Computed values

phonons alone in r2SCAN, at 300 K gives Y5AsS4 (space group Immm) a mean free path of electrons at 300 K in r2SCAN, with any correction for spin-orbit coupling of 5.2 nm and a phonon-limited resistivity at 300 K in r2SCAN, with any correction for spin-orbit coupling of 25.66 μΩ cm. phonons alone in r2SCAN, at 300 K gives Zn4Al (space group R-3m) a mean free path of electrons at 300 K in r2SCAN, with any correction for spin-orbit coupling of 13.7 nm and a phonon-limited resistivity at 300 K of 5.31 μΩ cm. the Boltzmann equation for a metal (on r2SCAN's electron-phonon coupling, with PBEsol's spin-orbit correction) gives Ti2PbSi3 (space group Pmmn) a mean free path of electrons at 300 K in r2SCAN, with any correction for spin-orbit coupling of 4.4 nm, a phonon-limited resistivity at 300 K in r2SCAN, with any correction for spin-orbit coupling of 71.55 μΩ cm, a resistivity at 300 K of a square wire 8 nm wide in r2SCAN, with any correction for spin-orbit coupling of 79.8 μΩ cm, a Drude lifetime of the electrons at 300 K in r2SCAN, with any correction for spin-orbit coupling of 11.9 fs, a ratio of the highest to the lowest resistivity by direction of 2.64 and a phonon-limited resistivity at 300 K along the best direction of 53.44 μΩ cm. phonons alone in r2SCAN, at 300 K gives B2 DyAl a mean free path of electrons at 300 K in r2SCAN, with any correction for spin-orbit coupling of 10.0 nm and a phonon-limited resistivity at 300 K of 22.83 μΩ cm. the Boltzmann equation for a metal (on r2SCAN's electron-phonon coupling, with PBEsol's spin-orbit correction) gives ReIr (space group P-6m2) a mean free path of electrons at 300 K in r2SCAN, with any correction for spin-orbit coupling of 6.8 nm, a phonon-limited resistivity at 300 K in r2SCAN, with any correction for spin-orbit coupling of 10.03 μΩ cm, a resistivity at 300 K of a square wire 8 nm wide in r2SCAN, with any correction for spin-orbit coupling of 13.1 μΩ cm, a Drude lifetime of the electrons at 300 K in r2SCAN, with any correction for spin-orbit coupling of 9.1 fs, a ratio of the highest to the lowest resistivity by direction of 1.14 and a phonon-limited resistivity at 300 K along the best direction of 9.18 μΩ cm. phonons alone in r2SCAN, at 300 K predicts that Ti3VC4 (space group Cmmm) has a mean free path of electrons at 300 K in r2SCAN, with any correction for spin-orbit coupling of 5.5 nm and a phonon-limited resistivity at 300 K in r2SCAN, with any correction for spin-orbit coupling of 24.85 μΩ cm. the Boltzmann equation for a metal (on r2SCAN's electron-phonon coupling, with PBEsol's spin-orbit correction) gives Sc4Sb3S (space group Cmmm) a mean free path of electrons at 300 K in r2SCAN, with any correction for spin-orbit coupling of 9.3 nm, a phonon-limited resistivity at 300 K in r2SCAN, with any correction for spin-orbit coupling of 27.35 μΩ cm, a resistivity at 300 K of a square wire 8 nm wide in r2SCAN, with any correction for spin-orbit coupling of 44.0 μΩ cm, a Drude lifetime of the electrons at 300 K in r2SCAN, with any correction for spin-orbit coupling of 15.3 fs, a ratio of the highest to the lowest resistivity by direction of 1.10 and a phonon-limited resistivity at 300 K along the best direction of 26.08 μΩ cm. the Boltzmann equation for a metal (on r2SCAN's electron-phonon coupling, with PBEsol's spin-orbit correction) predicts that Ta2NiAs (space group P21/m) has a mean free path of electrons at 300 K in r2SCAN, with any correction for spin-orbit coupling of 4.3 nm, a phonon-limited resistivity at 300 K in r2SCAN, with any correction for spin-orbit coupling of 44.28 μΩ cm, a resistivity at 300 K of a square wire 8 nm wide in r2SCAN, with any correction for spin-orbit coupling of 48.2 μΩ cm, a Drude lifetime of the electrons at 300 K in r2SCAN, with any correction for spin-orbit coupling of 10.3 fs, a ratio of the highest to the lowest resistivity by direction of 2.13 and a phonon-limited resistivity at 300 K along the best direction of 32.83 μΩ cm. the Boltzmann equation for a metal (on r2SCAN's electron-phonon coupling, with PBEsol's spin-orbit correction) predicts that Hf4TiN5 (space group R-3m) has a mean free path of electrons at 300 K in r2SCAN, with any correction for spin-orbit coupling of 3.7 nm, a phonon-limited resistivity at 300 K in r2SCAN, with any correction for spin-orbit coupling of 22.81 μΩ cm, a resistivity at 300 K of a square wire 8 nm wide in r2SCAN, with any correction for spin-orbit coupling of 31.2 μΩ cm, a Drude lifetime of the electrons at 300 K of 3.95 fs, a ratio of the highest to the lowest resistivity by direction in r2SCAN, with any correction for spin-orbit coupling of 1.07 and a phonon-limited resistivity at 300 K along the best direction in r2SCAN, with any correction for spin-orbit coupling of 22.34 μΩ cm. the Boltzmann equation for a metal (on r2SCAN's electron-phonon coupling, with PBEsol's spin-orbit correction) predicts that RuAuBe2 (space group Fm-3m) has a mean free path of electrons at 300 K in r2SCAN, with any correction for spin-orbit coupling of 23.2 nm, a phonon-limited resistivity at 300 K of 4.52 μΩ cm, a resistivity at 300 K of a square wire 8 nm wide in r2SCAN, with any correction for spin-orbit coupling of 16.1 μΩ cm, a Drude lifetime of the electrons at 300 K in r2SCAN, with any correction for spin-orbit coupling of 26.2 fs, a ratio of the highest to the lowest resistivity by direction in r2SCAN, with any correction for spin-orbit coupling of 1.00 and a phonon-limited resistivity at 300 K along the best direction in r2SCAN, with any correction for spin-orbit coupling of 4.52 μΩ cm. the Boltzmann equation for a metal (on r2SCAN's electron-phonon coupling, with PBEsol's spin-orbit correction) predicts that ReAl (space group P4/nmm) has a mean free path of electrons at 300 K in r2SCAN, with any correction for spin-orbit coupling of 12.3 nm, a phonon-limited resistivity at 300 K in r2SCAN, with any correction for spin-orbit coupling of 42.16 μΩ cm, a resistivity at 300 K of a square wire 8 nm wide in r2SCAN, with any correction for spin-orbit coupling of 90.4 μΩ cm, a Drude lifetime of the electrons at 300 K in r2SCAN, with any correction for spin-orbit coupling of 30.7 fs, a ratio of the highest to the lowest resistivity by direction in r2SCAN, with any correction for spin-orbit coupling of 1.11 and a phonon-limited resistivity at 300 K along the best direction in r2SCAN, with any correction for spin-orbit coupling of 40.82 μΩ cm. the Boltzmann equation for a metal (on r2SCAN's electron-phonon coupling, with PBEsol's spin-orbit correction) gives Zr5Sn3O (space group P63/mcm) a mean free path of electrons at 300 K in r2SCAN, with any correction for spin-orbit coupling of 3.8 nm, a phonon-limited resistivity at 300 K of 75.66 μΩ cm, a resistivity at 300 K of a square wire 8 nm wide in r2SCAN, with any correction for spin-orbit coupling of 44.0 μΩ cm, a Drude lifetime of the electrons at 300 K in r2SCAN, with any correction for spin-orbit coupling of 8.4 fs, a ratio of the highest to the lowest resistivity by direction in r2SCAN, with any correction for spin-orbit coupling of 4.13 and a phonon-limited resistivity at 300 K along the best direction in r2SCAN, with any correction for spin-orbit coupling of 37.44 μΩ cm. phonons alone in r2SCAN, at 300 K predicts that La3Cu4Ga4 (space group Immm) has a mean free path of electrons at 300 K in r2SCAN, with any correction for spin-orbit coupling of 2.0 nm and a phonon-limited resistivity at 300 K in r2SCAN, with any correction for spin-orbit coupling of 82.27 μΩ cm. phonons alone in r2SCAN, at 300 K gives Sc3SiSe2 (space group C2/c) a mean free path of electrons at 300 K in r2SCAN, with any correction for spin-orbit coupling of 10.6 nm and a phonon-limited resistivity at 300 K in r2SCAN, with any correction for spin-orbit coupling of 19.98 μΩ cm. the Boltzmann equation for a metal (on r2SCAN's electron-phonon coupling, with PBEsol's spin-orbit correction) gives HfCuSi2 (space group P4/nmm) a mean free path of electrons at 300 K in r2SCAN, with any correction for spin-orbit coupling of 8.1 nm, a phonon-limited resistivity at 300 K in r2SCAN, with any correction for spin-orbit coupling of 20.76 μΩ cm, a resistivity at 300 K of a square wire 8 nm wide in r2SCAN, with any correction for spin-orbit coupling of 35.0 μΩ cm, a Drude lifetime of the electrons at 300 K in r2SCAN, with any correction for spin-orbit coupling of 11.7 fs, a ratio of the highest to the lowest resistivity by direction of 1.79 and a phonon-limited resistivity at 300 K along the best direction of 17.70 μΩ cm. the Boltzmann equation for a metal (on r2SCAN's electron-phonon coupling, with PBEsol's spin-orbit correction) predicts that Ni5SnAs2 (space group Immm) has a mean free path of electrons at 300 K in r2SCAN, with any correction for spin-orbit coupling of 5.0 nm, a phonon-limited resistivity at 300 K in r2SCAN, with any correction for spin-orbit coupling of 29.91 μΩ cm, a resistivity at 300 K of a square wire 8 nm wide in r2SCAN, with any correction for spin-orbit coupling of 29.9 μΩ cm, a Drude lifetime of the electrons at 300 K of 9.87 fs, a ratio of the highest to the lowest resistivity by direction in r2SCAN, with any correction for spin-orbit coupling of 2.00 and a phonon-limited resistivity at 300 K along the best direction in r2SCAN, with any correction for spin-orbit coupling of 20.47 μΩ cm. phonons alone in r2SCAN, at 300 K predicts that Ti6ON5 (space group C2/m) has a mean free path of electrons at 300 K in r2SCAN, with any correction for spin-orbit coupling of 2.7 nm and a phonon-limited resistivity at 300 K of 37.18 μΩ cm. the Boltzmann equation for a metal (on r2SCAN's electron-phonon coupling, with PBEsol's spin-orbit correction) gives Hf2ZrC2 (space group R-3m) a mean free path of electrons at 300 K in r2SCAN, with any correction for spin-orbit coupling of 7.3 nm, a phonon-limited resistivity at 300 K of 27.62 μΩ cm, a resistivity at 300 K of a square wire 8 nm wide in r2SCAN, with any correction for spin-orbit coupling of 41.7 μΩ cm, a Drude lifetime of the electrons at 300 K in r2SCAN, with any correction for spin-orbit coupling of 14.1 fs, a ratio of the highest to the lowest resistivity by direction in r2SCAN, with any correction for spin-orbit coupling of 1.47 and a phonon-limited resistivity at 300 K along the best direction in r2SCAN, with any correction for spin-orbit coupling of 24.69 μΩ cm. phonons alone in r2SCAN, at 300 K gives PdBr (space group R-3m) a mean free path of electrons at 300 K in r2SCAN, with any correction for spin-orbit coupling of 4.0 nm and a phonon-limited resistivity at 300 K in r2SCAN, with any correction for spin-orbit coupling of 125.31 μΩ cm. the Boltzmann equation for a metal (on r2SCAN's electron-phonon coupling, with PBEsol's spin-orbit correction) predicts that Zr2PbC MAX phase has a mean free path of electrons at 300 K in r2SCAN, with any correction for spin-orbit coupling of 7.1 nm, a phonon-limited resistivity at 300 K of 21.66 μΩ cm, a resistivity at 300 K of a square wire 8 nm wide in r2SCAN, with any correction for spin-orbit coupling of 25.3 μΩ cm, a Drude lifetime of the electrons at 300 K in r2SCAN, with any correction for spin-orbit coupling of 10.3 fs, a ratio of the highest to the lowest resistivity by direction in r2SCAN, with any correction for spin-orbit coupling of 4.75 and a phonon-limited resistivity at 300 K along the best direction in r2SCAN, with any correction for spin-orbit coupling of 15.96 μΩ cm. phonons alone in r2SCAN, at 300 K predicts that Tc4Al3 (space group I4/mmm) has a mean free path of electrons at 300 K in r2SCAN, with any correction for spin-orbit coupling of 9.9 nm and a phonon-limited resistivity at 300 K of 22.97 μΩ cm. phonons alone in r2SCAN, at 300 K predicts that Sc5S7 (space group C2/m) has a mean free path of electrons at 300 K in r2SCAN, with any correction for spin-orbit coupling of 7.0 nm and a phonon-limited resistivity at 300 K of 82.22 μΩ cm. phonons alone in r2SCAN, at 300 K gives Ni7Zn2Ga3 (space group Fmmm) a mean free path of electrons at 300 K in r2SCAN, with any correction for spin-orbit coupling of 13.9 nm and a phonon-limited resistivity at 300 K in r2SCAN, with any correction for spin-orbit coupling of 8.62 μΩ cm. the Boltzmann equation for a metal (on r2SCAN's electron-phonon coupling, with PBEsol's spin-orbit correction) predicts that ZrCuSn2 (space group P4/nmm) has a mean free path of electrons at 300 K in r2SCAN, with any correction for spin-orbit coupling of 5.5 nm, a phonon-limited resistivity at 300 K in r2SCAN, with any correction for spin-orbit coupling of 31.64 μΩ cm, a resistivity at 300 K of a square wire 8 nm wide in r2SCAN, with any correction for spin-orbit coupling of 45.5 μΩ cm, a Drude lifetime of the electrons at 300 K of 8.32 fs, a ratio of the highest to the lowest resistivity by direction in r2SCAN, with any correction for spin-orbit coupling of 1.97 and a phonon-limited resistivity at 300 K along the best direction in r2SCAN, with any correction for spin-orbit coupling of 26.45 μΩ cm. phonons alone in r2SCAN, at 300 K predicts that Sc3As2Se (space group Immm) has a mean free path of electrons at 300 K in r2SCAN, with any correction for spin-orbit coupling of 11.6 nm and a phonon-limited resistivity at 300 K in r2SCAN, with any correction for spin-orbit coupling of 16.86 μΩ cm. phonons alone in r2SCAN, at 300 K gives ZrTiAs2 (space group P63mc) a mean free path of electrons at 300 K in r2SCAN, with any correction for spin-orbit coupling of 6.6 nm and a phonon-limited resistivity at 300 K of 41.79 μΩ cm. the Boltzmann equation for a metal (on r2SCAN's electron-phonon coupling, with PBEsol's spin-orbit correction) predicts that Sc5Bi4Se (space group I4/mmm) has a mean free path of electrons at 300 K in r2SCAN, with any correction for spin-orbit coupling of 6.1 nm, a phonon-limited resistivity at 300 K in r2SCAN, with any correction for spin-orbit coupling of 77.07 μΩ cm, a resistivity at 300 K of a square wire 8 nm wide in r2SCAN, with any correction for spin-orbit coupling of 103.7 μΩ cm, a Drude lifetime of the electrons at 300 K in r2SCAN, with any correction for spin-orbit coupling of 10.5 fs, a ratio of the highest to the lowest resistivity by direction in r2SCAN, with any correction for spin-orbit coupling of 1.72 and a phonon-limited resistivity at 300 K along the best direction in r2SCAN, with any correction for spin-orbit coupling of 66.29 μΩ cm. the Boltzmann equation for a metal (on r2SCAN's electron-phonon coupling, with PBEsol's spin-orbit correction) gives TaVC (space group P3m1) a mean free path of electrons at 300 K in r2SCAN, with any correction for spin-orbit coupling of 11.1 nm, a phonon-limited resistivity at 300 K in r2SCAN, with any correction for spin-orbit coupling of 27.99 μΩ cm, a resistivity at 300 K of a square wire 8 nm wide in r2SCAN, with any correction for spin-orbit coupling of 52.8 μΩ cm, a Drude lifetime of the electrons at 300 K of 25.4 fs, a ratio of the highest to the lowest resistivity by direction in r2SCAN, with any correction for spin-orbit coupling of 1.25 and a phonon-limited resistivity at 300 K along the best direction in r2SCAN, with any correction for spin-orbit coupling of 24.27 μΩ cm. phonons alone in r2SCAN, at 300 K predicts that PdAsS (space group P213) has a mean free path of electrons at 300 K in r2SCAN, with any correction for spin-orbit coupling of 6.3 nm and a phonon-limited resistivity at 300 K of 51.54 μΩ cm. phonons alone in r2SCAN, at 300 K predicts that YCoAl2 (space group Cmcm) has a mean free path of electrons at 300 K in r2SCAN, with any correction for spin-orbit coupling of 4.0 nm and a phonon-limited resistivity at 300 K of 36.10 μΩ cm. the Boltzmann equation for a metal (on r2SCAN's electron-phonon coupling, with PBEsol's spin-orbit correction) gives La3As2Te (space group P-3m1) a mean free path of electrons at 300 K in r2SCAN, with any correction for spin-orbit coupling of 13.4 nm, a phonon-limited resistivity at 300 K in r2SCAN, with any correction for spin-orbit coupling of 25.61 μΩ cm, a resistivity at 300 K of a square wire 8 nm wide in r2SCAN, with any correction for spin-orbit coupling of 50.8 μΩ cm, a Drude lifetime of the electrons at 300 K in r2SCAN, with any correction for spin-orbit coupling of 21.3 fs, a ratio of the highest to the lowest resistivity by direction in r2SCAN, with any correction for spin-orbit coupling of 2.54 and a phonon-limited resistivity at 300 K along the best direction in r2SCAN, with any correction for spin-orbit coupling of 20.44 μΩ cm. phonons alone in r2SCAN, at 300 K predicts that Sc4GaO (space group Cmcm) has a mean free path of electrons at 300 K in r2SCAN, with any correction for spin-orbit coupling of 2.7 nm and a phonon-limited resistivity at 300 K in r2SCAN, with any correction for spin-orbit coupling of 99.39 μΩ cm.